Simulation summary

formula	space group	system	method	remark	result
formation of CH3* and H* from CH4* on the Al/Co-terminated CoAl(110) slab with Al(CH3) preadsorbed at a surface density of 6.6 nm⁻²	-	cell cross-section 0.91 nm^2	rev-vdW-DF2	this method missed its lab check on clean surfaces' barriers; the layer rearranges into a higher form than its reference, and a lower one may exist; the barrier may be too high, as the path starts above the reactants' lowest state	reverse activation barrier from the separately adsorbed products 0.56 eV
amorphous GaZnO_x (Ga/Zn = 1/2)	-	O atom (bonded to 4 Zn; 3.17 Å from the defect) at an O vacancy holding two H (charge 0; as two H on metals; the missing O was bonded to 1 Ga and 3 Zn; nearest metals Ga at 1.7 Å, Zn at 2.2 Å, Zn at 2.4 Å, Zn at 2.5 Å and Zn at 3.3 Å)	HSE06 on r²SCAN geometries	such values missed their lab check; a learned potential made the glass; includes a lasting rearrangement of the glass	quadrupole coupling C_Q of ¹⁷O -2.07 MHz
H-terminated Ge(100)-(2×1) (one H per dimer atom)	-	etch step (*Ge)2(*GeH)Ge(NH2) + H2O(g) → (*Ge)2Ge(NH2)(OH) + *GeH2 (H2O breaking the Ge-Ge dimer bond), supercell cross-section 1.28 nm²	transition-state theory on r²SCAN+rVV10	this method missed its lab check on barriers	log10 of the rate of crossing the barrier in s⁻¹ (from the gas at 1 Torr, per free site, 25 °C) -11.8; log10 of the rate of crossing the barrier in s⁻¹ (from the gas at 1 Torr, per free site, 250 °C) -5.5; log10 of the rate of crossing the barrier in s⁻¹ (from the gas at 1 Torr, per free site, 600 °C) -2.0; log10 of the rate constant of crossing the barrier in s⁻¹ (from the adsorbed state, 25 °C) -8.4; log10 of the rate constant of crossing the barrier in s⁻¹ (from the adsorbed state, 250 °C) 0.6; log10 of the rate constant of crossing the barrier in s⁻¹ (from the adsorbed state, 600 °C) 5.4
initially bare InP(110), after adsorbing 1.4 I per nm²	-	1.47 nm² cell	r²SCAN+rVV10	-	mean Bader charge (added I bonded to 1 P) -0.16 e; mean I-P bond length (added I bonded to 1 P) 2.462 Å
clean cubic TaN(100) in a distorted geometry	-	C atom (bonded to 3 H and Al) of intact adsorbed AlMe2(OiPr), adsorbed at a surface density of 0.65 × 10¹⁴ per cm²	PBEsol ΔSCF on r²SCAN+rVV10 geometries	not checked against measurements; the thin slab distorts; the surface is metastable, as it has a lower form; the slab is probably too thin, so it may be 0.4 eV off; the hole is probably overscreened in this small cell	core-level C 1s binding-energy shift (relative to C bonded to 3 H and Al in gaseous AlMe2(OiPr), after adding the adsorbate-free surface's work function) -1.47 eV
reactant complex of the gas-phase protolysis Ni(EtCp)2 + N2H4 → Ni(NH2NH)(EtCp) + EtCpH	-	triplet; EtCpH: 1-ethylcyclopentadiene	PBE0-D3(BJ)//ωB97X-D3(BJ)	not checked against measurements	enthalpy at 298 K relative to the separated reactants -14.3 kJ/mol
the gas-phase oxidative addition W(CO)5 + HF → WHF(CO)5	-	-	ωB97X-D3(BJ)	the path may end in a higher isomer of the product	Hirshfeld charge on the W in the product 0.13 e
clean W(110)	-	band of the symmetric C-H stretch of CH2 bonded to C and S (one mode per cell) at the reacting site after the step EtSH → SEt* + H* (EtSH dissociates at a bond to H), supercell cross-section 1.1 nm²	DFT-PBEsol	not checked against measurements; the product may have lower forms	infrared intensity (per cell, field normal to the surface) 0.5 km/mol
titanium monosilicide (TiSi)	Pnma	indium diffusing interstitially, a > c > b	DFT-r2SCAN	not checked against measurements	migration barrier (along [100]) 2.22 eV; migration barrier (in all three dimensions) 2.79 eV; solution energy at the highest saddle (against bulk In) 8.11 eV; energy of the true interstitial above the lowest form, where it takes a host atom's site 1.84 eV; migration barrier as a true interstitial, never resting on a host atom's site 0.95 eV
Nb4N3	I4/mmm	molybdenum-for-niobium substitution, lowest-energy inequivalent site, rich limits bounded by the elemental phases or spontaneous vacancy formation, competing compounds not considered	DFT-r2SCAN	not checked against measurements	solution energy (Nb-rich, Mo from bulk Mo) 1.08 eV; solution energy (N-rich, Mo from bulk Mo) -0.55 eV
the gas-phase protolysis Si(CH3)3(N(CH3)2) + CH3C(O)OH → Si(CH3)2(N(CH3)2)(OC(CH3)(O)) + CH4	-	-	PW6B95-D3(BJ)//ωB97X-D3(BJ)	-	reaction enthalpy at 298 K -122.6 kJ/mol
zinc-blende gallium arsenide	-	antisite gallium on the arsenic sublattice next to an arsenic vacancy, M_tot = 0 μ_B at q = +1, M_tot = 1 μ_B at q = 0, metastable state at q = 0	DFT-HSE06	from an extrapolated curve; such barriers missed their lab check, and real ones can be far lower	classical capture barrier from the configuration-coordinate curves (electron capture at charge +1) 0.01 eV
wurtzite aluminum nitride	P6_3mc	zinc-for-aluminum substitution next to a nitrogen vacancy, spin-polarized, total moment 0 μB at charge state +2 and 1 μB at charge state +1	DFT-r2SCAN	such values missed their lab check	relaxation energy (charge +2, from the geometry of charge +1) 1.06 eV; Huang Rhys factor (charge +2, from the geometry of charge +1) 30; effective phonon energy (charge +2, along the +2/+1 configuration coordinate) 30 meV; relaxation energy (charge +1, from the geometry of charge +2) 1.18 eV; Huang Rhys factor (charge +1, from the geometry of charge +2) 32; effective phonon energy (charge +1, along the +2/+1 configuration coordinate) 32 meV
α-AlF3(01-12) at the hexacoordinated surface site	-	top Al atom (originally bonded to 6 F) carrying 2 C2H5 (the surface has 2 F fewer), 1.92 nm^2 surface supercell	r²SCAN+rVV10	a state may be metastable	Bader charge of the Al atom 2.50 e; total Bader charge of the ligands -1.46 e; outward displacement of the Al atom 0.95 Å; length of the Al atom's shortest bond to the surface 1.79 Å; number of the Al atom's remaining bonds to the surface 3
gaseous SiH2(OH)2	-	name: dihydroxysilane	G0W0@ωB97X-D3(BJ)//ωB97X-D3(BJ)	not checked against measurements	binding energy of occupied level 9 (counted from the highest, with levels of like energy grouped) 31.8 eV
SiH2Cl2 adsorbate on the Si-terminated (011) surface of IrSi (axis setting b < a < c) precovered with 7.6 Si atoms per nm²	-	cell cross-section 1.57 nm^2	RPBE//rev-vdW-DF2	the same calculation in rev-vdW-DF2 missed its lab check on clean surfaces; an adsorbed state may be short-lived	change in adsorption energy from the clean surface (positive if weaker) 0.00 eV